DFT results

Q: What does transition-state theory on HSE06-D3(BJ)//r²SCAN+rVV10 with a ωB97M-V cluster correction give for the etch step (*Si)SiHCl2 + H2O(g) → *SiH + SiHCl2(OH)(g) (H2O breaking the last Si-Si back bond) on Si(111), with one H on each top Si atom (1.15 nm² cell) (remark: r2SCAN+rVV10 missed its lab check on barriers)?
A: The log10 of the reaction rate per free site in s⁻¹ from the gas phase at 1 Torr and 25 °C is -21.1, the log10 of the reaction rate per free site in s⁻¹ from the gas phase at 1 Torr and 250 °C is -11.0, the log10 of the reaction rate per free site in s⁻¹ from the gas phase at 1 Torr and 600 °C is -5.5, the log10 of the forward rate constant (s⁻¹) at 25 °C, starting from the adsorbed reactant is -15.2 and the log10 of the forward rate constant (s⁻¹) at 250 °C, starting from the adsorbed reactant is -4.2.

Q: What does ωB97M-V/C-PCM//B3LYP-D4 give for the aqueous cleavage of the Si-Sn bond of SiH3-SnH3 (a cluster model of SiGeSn) by OH⁻ (3 further explicit waters, etchant at 1 mol/L, an alternative to the lowest path found, direct path with no adduct) (remark: this method missed its lab check; a structure keeps a stray imaginary mode)?
A: The Δ‡G at 25 °C (greatest increase from the reactants or any preceding local minimum) is 49.4 kJ/mol.

Q: What does ωB97M-V//ωB97X-D3(BJ) give for the NbO(OH)⁺ + O + 2e⁻ channel in electron ionization of gaseous NbO2(OH) (remark: not checked against measurements)?
A: The thermodynamic threshold (T = 0 K) is 13.98 eV.

Task: estimate the transition-state theory on optB88-vdW//r²SCAN+rVV10 result for the reaction O-H* + Ru(C6H6)(chd) → O-Ru(C6H6)(chd·H)* (Ru(C6H6)(chd) = (benzene)(1,3-cyclohexadiene)ruthenium) at a full inhibitor layer of acetic acid (bound by AcOH + OH* → C2H3O2* + H2O; 0.7 per nm²) on methylated amorphous SiO2 (a model of SiOCH), with 2.8 Si-CH3 and 1.4 OH per nm² (1.45 nm² cell, gas at 10 Pa) (remark: not checked against measurements; a spectator ligand has slipped on or left its metal; from a constrained structure, not a true saddle; one patch of a glass that a learned potential made; the product can fall back, so it assumes a further step that takes 1 s; the slab may have a lower form; with estimated vibrations).
Answer: log10 of the net turnover frequency in s⁻¹ at 150 °C, neglecting competing reactions -21.3, log10 of the net turnover frequency in s⁻¹ at 250 °C, neglecting competing reactions -20.2 and log10 of the net turnover frequency in s⁻¹ at 350 °C, neglecting competing reactions -19.5

Q: What does B2GP-PLYP-D3(BJ)//ωB97X-D3(BJ) give for the gas-phase dissociative electron attachment e⁻ + Sb(SiMe3) → Sb⁻ + SiMe3 (remark: not checked against measurements)?
A: The thermodynamic threshold (T = 0 K) is 1.36 eV.

Q: What does ωB97M-V//ωB97X-D3(BJ) give for Br⁻ production by DEA to gas-phase CrBr3 with CrBr2 as the neutral fragment (remark: not checked against measurements)?
A: The thermodynamic threshold (T = 0 K) is -1.17 eV.

Task: estimate the RPBE result for a complex of Pd on the Co site and a Co vacancy (Pd_Co–V_Co) in CaF2-type CoSi2 (in the lowest form on its migration path) (remark: not checked against measurements).
Answer: relaxation volume 3.1 Å3

Task: estimate the HSE06 on r²SCAN+rVV10 geometries result for P42/nmc-phase Hf0.5Zr0.5O2 whose cation sites are 18.8% Nd and whose O sites are 4.69% vacant, the vacancies compensating the dopant (stress-free, one quasi-random Hf13Zr13Nd6O61 cell) (remark: the same calculation in r2SCAN+rVV10 missed its lab check; the polar phase is strongly distorted; the tetragonal cell is distorted, and is tetragonal only on average; nearer to cubic than to tetragonal).
Answer: energy relative to the polar o-phase (Pca2_1) -46.6 meV per formula unit

Q: What does r²SCAN give for a Zn atom (bonded to 4 O; 2.99 Å from the defect) at interstitial H (charge +1; as a hydroxyl; nearest metals Zn at 2.3 Å, In at 2.3 Å, Zn at 2.4 Å, Ga at 2.7 Å and Zn at 3.0 Å) in amorphous In-Ga-Zn oxide (In:Ga:Zn = 2:1:3) (remark: not checked against measurements; a learned potential made the glass; without the cell's charged background, about 0.2 eV higher per unit of positive charge; with the core hole its sign may differ)?
A: The initial-state Zn 1s binding energy relative to the average for zinc in the defect-free film is 0.15 eV and the initial-state zinc 1s core-electron binding energy minus that of the same atom without the defect is 0.10 eV.

Q: What does HSE06 ΔSCF on r²SCAN geometries give for an O atom (neighbours Zn at 1.95 Å (which has 3 O), Zn at 1.98 Å (4 O), Zn at 2.10 Å (3 O), In at 2.22 Å (6 O), Zn at 2.41 Å (4 O); 2.23 Å from the defect) at an O vacancy holding one H (charge -1; as H on metal; the missing O was bonded to 4 Zn; nearest metals Zn at 1.3 Å, Zn at 1.7 Å, Zn at 1.7 Å, Zn at 2.8 Å and In at 3.3 Å) in In-Zn-O in the amorphous phase (In:Zn at. ratio 1:3) (remark: not checked against measurements; a learned potential made the glass; it may ionize in a larger cell; metals trap two of the electrons, and in HSE06 such forms are almost never as stable as charge +1; includes a lasting rearrangement of the glass; without the cell's charged background, about 0.2 eV higher per unit of positive charge)?
A: The ΔEB(O 1s) with respect to the pristine-film O average is -0.61 eV.

Task: estimate the r²SCAN+rVV10//rev-vdW-DF2 result for Ti(CH3)2Cp adsorbed on Si-terminated C54-TiSi2(111) (remark: the same calculation in rev-vdW-DF2 missed its lab check; some starts fell apart, so it may be short-lived).
Answer: formation energy, ΔE_form, using solid Ti, CH4 gas and H2 gas as references 6.03 eV

Q: What does transition-state theory on HSE06-D3(BJ)//r²SCAN+rVV10 give for the reaction Mo(CO)5* + H2 → Mo(CO)4(H2)* + CO on Cu2O(100) with 5.6 bridging OH per nm² (a model of copper's native oxide), carrying the product of Mo(CO)6 → Mo(CO)5* + CO (1.43 nm² cell, gas at 10 Pa) (remark: not checked against measurements; a lower path may exist; the ligand could probably leave far faster unaided)?
A: The log10[k(250 °C)/s⁻¹] for the adsorbed precursor state reacting is -0.3.

Q: What does GGA-PBEsol give for perovskite BaTiO3 with 2 Y for Ti and 1 O vacancy in 8 formula units (lowest arrangement found, stress-free, space group P1) (remark: not checked against measurements)?
A: The ω_min of the optical phonons at Γ (39-atom cell, nonanalytic term excluded) is 72 cm⁻¹ and the frequency of the hardest optical Γ mode in the 39-atom cell with no LO-TO correction is 821 cm⁻¹.

Q: What does r²SCAN give for a Si dangling bond (backed by two Si and one O) near the interface of SiO2 on Si(001) (1.2 Å into the Si from interface 1, total charge 0, reaction: Si• + H2S → Si-SH + H) (remark: one path at one site in one model; the bonds that change differ from those named; the released atom ends up bonded, not free; not checked against measurements)?
A: The apparent activation energy relative to the separated neutral dangling bond and gas-phase H2S is 0.33 eV and the FS energy referenced to the separated reactants, neutral dangling bond and gas-phase H2S is -0.72 eV.

Task: estimate the RPBE result for a single Ru adatom on Cu(100) with Pt in a quarter of its top layer (remark: not checked against measurements; a lower route may have been missed; the adatom is metastable, as it's lower once it enters or rearranges the surface; the added element's arrangement is assumed).
Answer: hopping barrier along the easiest diffusion direction 0.817 eV and energy barrier for the exchange mechanism with a surface atom 0.687 eV

Task: estimate the HSE result for LuOs3B2 [P6/mmm, no. 191] (r2SCAN structure).
Answer: Fermi velocity averaged over the Fermi surface 5.55 ×10⁵ m/s

Task: estimate the transition-state theory on r²SCAN+rVV10 result for the reaction HfCp2Me2 → Hf(C5H5)Me2* + C5H5* (HfCp2Me2 = bis(cyclopentadienyl)dimethylhafnium) on clean ruthenium (0001) surface (1.01 nm² cell, gas at 10 Pa) (remark: this method missed its lab check on sticking probabilities; a higher saddle may lie on the way; crowded by its periodic images).
Answer: log10 of the net turnover frequency in s⁻¹ at 150 °C, neglecting competing reactions 4.1, log10 of the net turnover frequency in s⁻¹ at 250 °C, neglecting competing reactions 4.1, log10 of the net turnover frequency in s⁻¹ at 350 °C, neglecting competing reactions 4.1 and log10 of the net turnover frequency in s⁻¹ at 450 °C, neglecting competing reactions 4.0

Q: What does ωB97M-V//ωB97X-D3(BJ) give for gaseous RhOI2 (name: diiodooxorhodium)?
A: The I 5p contribution to the orbital occupied by the extra electron at the optimized anion geometry is 40 %, the Rh 4d contribution to the orbital occupied by the extra electron at the optimized anion geometry is 39 %, the O 2p contribution to the orbital occupied by the extra electron at the optimized anion geometry is 20 % and the RMS radius of the excess-electron orbital in the relaxed anion is 2.2 Å.

Task: estimate the HSE06 on r²SCAN+rVV10 geometries result for Ca-Ti codoped zincblende GaN with 12.5% and 12.5% of the cations replaced, respectively (stress-free, one quasi-random Ga36Ca6Ti6N48 cell) (remark: this method missed its lab check).
Answer: theoretical electronic band gap (counting any defect levels) 2.77 eV

Q: What does RPBE//rev-vdW-DF2 give for Al(CH3)2(a) + MoF6(a) → Al(CH3)2F(a) + MoF5(a) on a Mo(111) surface (remark: a lower minimum lies just before the saddle; the top lies below the separated reactants or products)?
A: The ΔE‡ from the separately adsorbed reactants is -0.10 eV.

Task: estimate the rev-vdW-DF2//r²SCAN+rVV10 result for O2/GaN(10-10), clean surface (coverage 1.01 per nm², intact) (remark: not checked against measurements).
Answer: adsorption energy (negative if bound) -0.75 eV

Q: What does GGA-PBEsol give for LiIrIn2 [Fm-3m, no. 225] (r2SCAN structure)?
A: The resistivity–mean free path product, constant-λ approximation is 9.74 ×10⁻¹⁶ Ω m².

Task: estimate the HSE06 on r²SCAN+rVV10 geometries result for an isolated slab with 6 metal-atom layers built from bulk P21/c Hf0.5Zr0.5O2 in the (001) orientation (Hf and Zr in alternate planes, with 2 × (O replaced by NH) on each face per 27 Å² cell) (remark: not checked against measurements; sensitive to the arrangement of H).
Answer: magnitude of the vacuum-level step across the film 0.44 eV and ionisation energy change ΔIE from the bare film (bulk band-edge reference, two-face average) -1.73 eV

Q: What does DFT-LDA give for wurtzite GaN with Mg on 12.5% of the cation sites and Zr on 12.5% of the cation sites (stress-free, one quasi-random Ga36Mg6Zr6N48 cell) (remark: not checked against measurements)?
A: The longitudinal acoustic velocity along c (open circuit) is 7.11 km/s.